We ran transition-state theory on HSE06-D3(BJ)//r2SCAN+rVV10 on the reaction O-H* + Hf(NMe2)4 → O-Hf(NMe2)3* + HNMe2 (Hf(NMe2)4 = tetrakis(dimethylamido)hafnium) at a full inhibitor layer of pinacolborane (bound by HBpin + H* → BC6H12O2* + H2; 3.3 per nm²) on a-HfO2 slab with 6.7 surface OH per nm² (at a gas pressure of 10 Pa, in a 1.19 nm² simulation cell) (remark: not checked against measurements; from a constrained structure, not a true saddle; one patch of a glass that a learned potential made; with estimated vibrations) and found that its log10 of the rate constant from the adsorbed state in s⁻¹ at 250 °C is -55.7.